Ba₄CoNi₃Ga₈ (Cm, monoclinic) was studied in PET-OMat-S (machine-learned potential), where its GH equals 20.61 GPa, its isotropic Young's modulus in the Voigt–Reuss–Hill (VRH) scheme equals 53.61 GPa, its highest zone-center phonon frequency of the computed cell equals 221.5 cm⁻¹, its E_mix (ref. BaNiGa₂ and BaCoGa₂, both Cmcm) equals -0.926 meV/atom, its Poisson's ratio from the Hill-averaged bulk and shear moduli equals 0.301 and its polycrystalline P-wave velocity equals 3.419 km s⁻¹.
Rh₄Ni (C2/m, monoclinic) was studied in r2SCAN (remark: doubtful), where its GH equals 146.8 GPa, its isotropic Young's modulus in the Voigt–Reuss–Hill (VRH) scheme equals 371.1 GPa, its Poisson's ratio from the Hill-averaged bulk and shear moduli equals 0.264, its polycrystalline P-wave velocity equals 6.223 km s⁻¹, its aggregate shear-wave velocity VS equals 3.525 km s⁻¹ and its Debye temperature (elastic) equals 493.5 K.
Within Stillinger-Weber (force field), HgZnTe₂ (I4̄2d, tetragonal) is found to have a GH of 16.94 GPa, an isotropic Young's modulus in the Voigt–Reuss–Hill (VRH) scheme of 45.40 GPa, an elastic stiffness constant C11 of 64.37 GPa, an elastic stiffness constant C12 of 36.72 GPa, an elastic stiffness constant C13 of 39.28 GPa and an elastic stiffness constant C33 of 66.07 GPa.
Ba₃SrPo₄ (Pm3̄m, cubic) was studied in HSE06, where its GH equals 16.51 GPa, its isotropic Young's modulus in the Voigt–Reuss–Hill (VRH) scheme equals 41.41 GPa, its E_mix (ref. BaPo and SrPo, both Fm3̄m) equals 13.44 meV/atom, its Poisson's ratio from the Hill-averaged bulk and shear moduli equals 0.254, its polycrystalline P-wave velocity equals 2.846 km s⁻¹ and its aggregate shear-wave velocity VS equals 1.635 km s⁻¹.
In₄GaAl₃Sb₈ (Cm, monoclinic) was studied in PBEsol, where its GH equals 24.83 GPa, its isotropic Young's modulus in the Voigt–Reuss–Hill (VRH) scheme equals 63.50 GPa, its Poisson's ratio from the Hill-averaged bulk and shear moduli equals 0.279 and its hardness (Vickers, empirical estimate) equals 3.750 GPa.
W₂Mo₂S₂Te₅Se (Cm, monoclinic) was studied in PET-OMat-S+D3(BJ) (machine-learned potential), where its GH equals 28.97 GPa, its isotropic Young's modulus in the Voigt–Reuss–Hill (VRH) scheme equals 72.30 GPa, its highest zone-center phonon frequency of the computed cell equals 375.0 cm⁻¹, its E_mix (ref. WMoSSe₃ and WMoSTe₃, both Pm) equals 1.564 meV/atom and its Poisson's ratio from the Hill-averaged bulk and shear moduli equals 0.248.
Mn3Fe2Pd2Ni3 (P4mm) was studied in PET-OMat-S (machine-learned potential), where its GH equals 60.08 GPa, its isotropic Young's modulus in the Voigt–Reuss–Hill (VRH) scheme equals 159.1 GPa, its elastic stiffness constant C11 equals 228.0 GPa, its elastic stiffness constant C12 equals 70.82 GPa, its elastic stiffness constant C13 equals 143.0 GPa and its elastic stiffness constant C33 equals 202.3 GPa.
TiRu₂Pt₂Al₃ (P4mm, tetragonal) was studied in PET-OMat-S (machine-learned potential), where its GH equals 87.30 GPa, its isotropic Young's modulus in the Voigt–Reuss–Hill (VRH) scheme equals 227.5 GPa, its elastic stiffness constant C11 equals 286.1 GPa, its elastic stiffness constant C12 equals 155.7 GPa, its elastic stiffness constant C13 equals 130.0 GPa and its elastic stiffness constant C33 equals 329.5 GPa.
La3Cu2Sn2 (Immm) was studied in MACE-MPA-0 (machine-learned potential), where its GH equals 18.56 GPa, its isotropic Young's modulus in the Voigt–Reuss–Hill (VRH) scheme equals 49.27 GPa, its Poisson's ratio from the Hill-averaged bulk and shear moduli equals 0.328, its polycrystalline P-wave velocity equals 3.292 km s⁻¹, its aggregate shear-wave velocity VS equals 1.667 km s⁻¹ and its Debye temperature (elastic) equals 183.8 K.
Within PET-OMat-S (machine-learned potential), CuHg₂AlSe₄ (Pmn2₁, orthorhombic) is found to have a GH of 18.56 GPa, an isotropic Young's modulus in the Voigt–Reuss–Hill (VRH) scheme of 49.57 GPa, a highest zone-center phonon frequency of the computed cell of 337.8 cm⁻¹, a Poisson's ratio from the Hill-averaged bulk and shear moduli of 0.335, a polycrystalline P-wave velocity of 3.420 km s⁻¹ and an aggregate shear-wave velocity VS of 1.702 km s⁻¹.
Ru₅Ni₃ (P6̄m2, hexagonal) was studied in SevenNet-0 (machine-learned potential), where its GH equals 35.57 GPa, its isotropic Young's modulus in the Voigt–Reuss–Hill (VRH) scheme equals 102.1 GPa, its elastic stiffness constant C11 equals 370.1 GPa, its elastic stiffness constant C12 equals 316.9 GPa, its elastic stiffness constant C13 equals 167.1 GPa and its elastic stiffness constant C33 equals 344.4 GPa.
Within PET-MAD-S 1.6 (machine-learned potential), CsPbIBr2 (Pmn21) is found to have a GH of 6.26 GPa, an isotropic Young's modulus in the Voigt–Reuss–Hill (VRH) scheme of 16.33 GPa, a highest zone-center phonon frequency of the computed cell of 138.7 cm⁻¹, an E_mix (ref. CsPbBr₃ and CsPbI₃, both Pnma) of 8.892 meV/atom, a Poisson's ratio from the Hill-averaged bulk and shear moduli of 0.305 and a polycrystalline P-wave velocity of 2.101 km s⁻¹.
Within PBEsol, V4Mo2MnFe (Pmm2) is found to have a GH of 102.8 GPa, an isotropic Young's modulus in the Voigt–Reuss–Hill (VRH) scheme of 271.0 GPa, a highest zone-center phonon frequency of the computed cell of 321.9 cm⁻¹, an E_mix (ref. V₂MoMn and V₂MoFe, both Pmma) of -3.745 meV/atom, a Poisson's ratio from the Hill-averaged bulk and shear moduli of 0.318 and a polycrystalline P-wave velocity of 6.832 km s⁻¹.
Within SevenNet-0 (machine-learned potential), Co6PdNi (P3m1) is found to have a GH of 64.33 GPa, an isotropic Young's modulus in the Voigt–Reuss–Hill (VRH) scheme of 174.3 GPa, an elastic stiffness constant C11 of 285.4 GPa, an elastic stiffness constant C12 of 179.3 GPa, an elastic stiffness constant C13 of 123.9 GPa and an elastic stiffness constant C33 of 379.4 GPa.
IrSnTe₄ (C2/m, monoclinic) was studied in PET-MAD-S 1.6 (machine-learned potential), where its GH equals 18.53 GPa, its isotropic Young's modulus in the Voigt–Reuss–Hill (VRH) scheme equals 48.46 GPa, its Poisson's ratio from the Hill-averaged bulk and shear moduli equals 0.308, its polycrystalline P-wave velocity equals 2.877 km s⁻¹, its aggregate shear-wave velocity VS equals 1.517 km s⁻¹ and its Debye temperature (elastic) equals 165.8 K.
PtSbAs (P2₁/c, monoclinic) was studied in SevenNet-l3i5 (machine-learned potential), where its GH equals 27.50 GPa, its isotropic Young's modulus in the Voigt–Reuss–Hill (VRH) scheme equals 76.02 GPa, its Poisson's ratio from the Hill-averaged bulk and shear moduli equals 0.382, its polycrystalline P-wave velocity equals 3.805 km s⁻¹, its aggregate shear-wave velocity VS equals 1.661 km s⁻¹ and its Debye temperature (elastic) equals 200.1 K.
FeCoPd₄Ni₅ (Cm, monoclinic) was studied in MACE-MPA-0 (machine-learned potential), where its GH equals 75.21 GPa, its isotropic Young's modulus in the Voigt–Reuss–Hill (VRH) scheme equals 198.8 GPa, its highest zone-center phonon frequency of the computed cell equals 231.6 cm⁻¹, its E_mix (ref. Co₂Pd₄Ni₅ and Fe₂Pd₄Ni₅, both C2/m) equals -1.061 meV/atom, its Poisson's ratio from the Hill-averaged bulk and shear moduli equals 0.322 and its polycrystalline P-wave velocity equals 5.394 km s⁻¹.
Ag4In5 (C2/m) was studied in PET-OMat-S (machine-learned potential), where its GH equals 7.92 GPa, its isotropic Young's modulus in the Voigt–Reuss–Hill (VRH) scheme equals 22.50 GPa, its Poisson's ratio from the Hill-averaged bulk and shear moduli equals 0.420, its polycrystalline P-wave velocity equals 2.682 km s⁻¹, its aggregate shear-wave velocity VS equals 0.995 km s⁻¹ and its Debye temperature (elastic) equals 117.9 K.
Lu₆In₂O (Fm3̄m, cubic) was studied in MACE-MPA-0 (machine-learned potential), where its GH equals 33.36 GPa, its isotropic Young's modulus in the Voigt–Reuss–Hill (VRH) scheme equals 84.07 GPa, its elastic stiffness constant C11 equals 92.65 GPa, its elastic stiffness constant C12 equals 41.27 GPa, its elastic stiffness constant C44 equals 39.73 GPa and its highest zone-center phonon frequency of the computed cell equals 247.5 cm⁻¹.
Pt6Ni2Al (C2/m) was studied in EAM (force field), where its GH equals 67.10 GPa, its isotropic Young's modulus in the Voigt–Reuss–Hill (VRH) scheme equals 184.2 GPa, its Poisson's ratio from the Hill-averaged bulk and shear moduli equals 0.373, its polycrystalline P-wave velocity equals 4.377 km s⁻¹, its aggregate shear-wave velocity VS equals 1.971 km s⁻¹ and its Debye temperature (elastic) equals 274.3 K.
LaYSc₈Ni₁₀ (I4/mmm, tetragonal) was studied in MACE-MPA-0 (machine-learned potential), where its GH equals 37.90 GPa, its isotropic Young's modulus in the Voigt–Reuss–Hill (VRH) scheme equals 100.9 GPa, its highest zone-center phonon frequency of the computed cell equals 233.7 cm⁻¹, its E_mix (ref. YSc₄Ni₅ and LaSc₄Ni₅, both P4/mmm) equals 5.744 meV/atom, its Poisson's ratio from the Hill-averaged bulk and shear moduli equals 0.331 and its polycrystalline P-wave velocity equals 5.098 km s⁻¹.
In experiments on AuCu (fcc, Fm-3m), the Young's modulus is 102.97 GPa (polycrystal). Within PET-OMat-S (machine-learned potential), L10 AuCu (P4/mmm) is found to have a GH of 28.83 GPa, an isotropic Young's modulus in the Voigt–Reuss–Hill (VRH) scheme of 80.90 GPa, an elastic stiffness constant C11 of 162.2 GPa, an elastic stiffness constant C12 of 122.7 GPa, an elastic stiffness constant C13 of 133.6 GPa and an elastic stiffness constant C33 of 147.8 GPa.
Be2GeSiAs2P2 (P1) was studied in MACE-MPA-0+D3(BJ) (machine-learned potential), where its GH equals 49.23 GPa, its isotropic Young's modulus in the Voigt–Reuss–Hill (VRH) scheme equals 125.9 GPa, its highest zone-center phonon frequency of the computed cell equals 588.3 cm⁻¹, its E_mix (ref. Be₂GeSiP₄ and Be₂GeSiAs₄, both I4̄) equals -4.464 meV/atom, its Poisson's ratio from the Hill-averaged bulk and shear moduli equals 0.279 and its polycrystalline P-wave velocity equals 6.448 km s⁻¹.
HfCr₃Zn₂N₂ (Cm, monoclinic) was studied in MACE-MPA-0 (machine-learned potential), where its GH equals 67.01 GPa, its isotropic Young's modulus in the Voigt–Reuss–Hill (VRH) scheme equals 172.1 GPa, its highest zone-center phonon frequency of the computed cell equals 468.4 cm⁻¹, its E_mix (ref. Cr₂ZnN and Hf₂ZnN, both P63/mmc) equals 42.56 meV/atom, its Poisson's ratio from the Hill-averaged bulk and shear moduli equals 0.284 and its polycrystalline P-wave velocity equals 5.114 km s⁻¹.